Computed values

monoclinic HfO2 / GGA-PBE / total-energy difference E − E_C2/m -42.65 meV per atom
TiMo in Pm-3m / LDA (remark: doubtful: it includes the strain energy of another functional's geometry) / total-energy difference E − E_C2/m -139.0 meV per atom
t-Se / r2SCAN+D4 (remark: doubtful: it relaxed to a cell whose proportions differ from the given one's by over 8%) / total-energy difference E − E_C2/m -199.8 meV per atom
cubic Ba2BiTaO6 in Fm-3m / TPSS (remark: doubtful: it includes the strain energy of another functional's geometry) / total-energy difference E − E_C2/m 13.81 meV per atom
VO2 in Pnma / MACE-MPA-0 (machine-learned potential) (remark: doubtful: it relaxed to a cell whose proportions differ from the given one's by over 8%) / total-energy difference E − E_C2/m 30.67 meV per atom
InSn in Pm-3m / MACE-MPA-0 (machine-learned potential) (remark: doubtful) / total-energy difference E − E_C2/m 15.89 meV per atom
LN-type ZnTiO3 / LAK (remark: doubtful: it includes the strain energy of another functional's geometry) / total-energy difference E − E_C2/m -69.31 meV per atom
PdNi in R-3m / MEAM (force field) / total-energy difference E − E_C2/m 40.81 meV per atom
BiSe2 in Pa-3 / GFN1-xTB (tight binding) / total-energy difference E − E_C2/m 269.7 meV per atom
cubic BiFeO3 / revPBE (remark: doubtful: it includes the strain energy of another functional's geometry) / total-energy difference E − E_C2/m 79.36 meV per atom
Bi in P63/mmc / PET-OMAD-S (machine-learned potential) (remark: doubtful) / total-energy difference E − E_C2/m 111.0 meV per atom
α-Al2O3 in R-3c / GGA-PBEsol / total-energy difference E − E_C2/m -38.69 meV per atom
MnFe3 in P4/mmm / GGA-PBEsol (remark: doubtful: it includes the strain energy of another functional's geometry) / total-energy difference E − E_C2/m 6.72 meV per atom
orthorhombic perovskite MgTiO3 / SevenNet-0 (machine-learned potential) / total-energy difference E − E_C2/m 34.09 meV per atom
TaTe2 in Pa-3 / r2SCAN+rVV10 (remark: doubtful: it includes the strain energy of another functional's geometry) / total-energy difference E − E_C2/m 414.8 meV per atom
ZrTiN2 in R-3m / PET-OMat-S (machine-learned potential) / total-energy difference E − E_C2/m -0.04 meV per atom
α-Bi2Pd, started as P-1 / PET-OMAD-S (machine-learned potential) (remark: doubtful: it includes the strain energy of another functional's geometry) / total-energy difference E − E_C2/m 0.71 meV per atom
fluorite TiO2 / PBEsol+U (remark: doubtful: it includes the strain energy of another functional's geometry) / total-energy difference E − E_C2/m 190.0 meV per atom
NbAs2 in C2/m, started as C2 / PET-OMat-S (machine-learned potential) / total-energy difference E − E_C2/m 0.00 meV per atom
NaIn in R-3m / MS2 (remark: doubtful: it includes the strain energy of another functional's geometry) / total-energy difference E − E_C2/m 35.10 meV per atom
ilmenite CdSnO3 in R-3 / GGA-PBEsol / total-energy difference E − E_C2/m -96.35 meV per atom
Ta2O5 in C2/m, started as C2 / GGA-PBE (remark: doubtful: it includes the strain energy of another functional's geometry) / total-energy difference E − E_C2/m -0.07 meV per atom
wurtzite Si0.5Ge0.5 in P6_3mc / GFN1-xTB (tight binding) / total-energy difference E − E_C2/m 22.48 meV per atom
alpha′-CoFe / r²SCAN (remark: doubtful: it includes the strain energy of another functional's geometry) / total-energy difference E − E_C2/m -88.12 meV per atom